Task: estimate the hybrid DFT (HSE06) result for the N_O defect in a-In-Ga-O (In/Ga = 1/1) (parent site O, CN = 3: Ga 1.83 Å, In 2.09 Å, In 2.10 Å, Fermi level: CBM, references: ½N2, ½O2) (remark: a learned potential made the glass; not checked against measurements, and a related check on crystals missed; one site in one model; includes a lasting rearrangement of the glass).
Answer: formation energy in charge state +1 6.55 eV